Q: What does GGA-PBEsol give for CuZnScSe3 (Cm)?
A: The average electron effective mass is 0.30 mₑ.

Q: What does GGA-PBEsol give for Rb₃Tl₂InO₆ (C2/m)?
A: The average electron effective mass is 0.27 mₑ.

Task: estimate the TASK result for ordered CuIn₀.₅Al₀.₅SeS (P1).
Answer: average electron effective mass 0.22 mₑ

Task: estimate the GGA-PBEsol result for Ba2SeH2 (P-3m1).
Answer: average electron effective mass 0.63 mₑ

Q: What does r2SCAN+rVV10+SOC give for AlSnTe₃ (P3̄1m) (remark: doubtful)?
A: The average electron effective mass is 0.11 mₑ.

Q: What does LDA give for GaAl₂Te₃ (C2/m)?
A: The average electron effective mass is 0.23 mₑ.

Q: What does SCAN+rVV10 give for Mg₂In₂O₅ (R3m)?
A: The average electron effective mass is 0.27 mₑ.

Task: estimate the rVV10 result for SnZnSeTe (P63mc).
Answer: average electron effective mass 0.10 mₑ

Q: What does HISS give for Ga5PAs4 (I-4)?
A: The average electron effective mass is 0.09 mₑ.

Q: What does TASK give for Cd3AsBr2Cl (Pm)?
A: The average electron effective mass is 0.25 mₑ.

Q: What does mBEEF give for ordered Sr₀.₂₅Ca₀.₇₅Cl₂ (Pm3̄m)?
A: The average electron effective mass is 0.88 mₑ.

Q: What does GGA-PBEsol give for NaCd₂GaSe₂S₂ (Fmm2)?
A: The average electron effective mass is 0.15 mₑ.

Q: What does HLE16 give for SrHSI (P6₃mc)?
A: The average electron effective mass is 1.05 mₑ.

Q: What does r²SCAN give for Ba₂La₂O₅ (C2/m)?
A: The average electron effective mass is 0.82 mₑ.

Task: estimate the r²SCAN result for LuScV2O8 (I-4m2).
Answer: average electron effective mass 1.13 mₑ

Q: What does GGA-PBEsol give for Ra₂LuBiO₆ (Fm3̄m)?
A: The average electron effective mass is 0.25 mₑ.

Q: What does r²SCAN give for Cs₂NaIrO₆ (Fm3̄m)?
A: The average electron effective mass is 1.09 mₑ.

Task: estimate the r2SCAN+D4 result for LiCuAl₂Te₄ (I4̄) (remark: doubtful).
Answer: average electron effective mass 0.20 mₑ

Q: What does GGA-PBEsol give for YGaV₂O₈ (I4̄) (remark: doubtful)?
A: The average electron effective mass is 3.09 mₑ.

Q: What does AM05 give for Ca₂TiO₄ (Pbam)?
A: The average electron effective mass is 1.90 mₑ.

Task: estimate the AM05 result for CsLi₂P (R3̄m).
Answer: average electron effective mass 0.26 mₑ

Task: estimate the GGA-PBEsol result for CsAlTe2 (I4/mcm) (remark: doubtful).
Answer: average electron effective mass 0.38 mₑ

Task: estimate the HISS result for K4Ca2Cd2BiSb3 (Fmm2).
Answer: average electron effective mass 0.13 mₑ

Task: estimate the BEEF-vdW result for AuGeP (R3m).
Answer: average electron effective mass 0.18 mₑ

Q: What does LDA give for LiZnP (P4/nmm)?
A: The average electron effective mass is 0.43 mₑ.

Task: estimate the GGA-PBEsol result for CaZnO2 (P3121).
Answer: average electron effective mass 0.38 mₑ

Q: What does HSE give for Ba3RaPd2O6 (C2)?
A: The average electron effective mass is 0.43 mₑ.

Task: estimate the rMGGAC result for Sr₂CaSbCl₃ (P4/mmm) (remark: doubtful: the run may have ended in a false, metastable or unconverged electronic or spin state).
Answer: average electron effective mass 0.49 mₑ

Q: What does MVS give for LuNa2GaS4 (I-4)?
A: The average electron effective mass is 0.73 mₑ.

Q: What does EV93 give for Sr₂Li₂SSeF₂ (P4mm)?
A: The average electron effective mass is 0.57 mₑ.

Q: What does r2SCAN+rVV10 give for ordered Cd₀.₅Zn₀.₅Al₁.₅In₀.₅O₄ (Cm)?
A: The average electron effective mass is 0.30 mₑ.

Q: What does TASK give for ordered InP₀.₇₅Sb₀.₂₅ (Amm2)?
A: The average electron effective mass is 0.08 mₑ.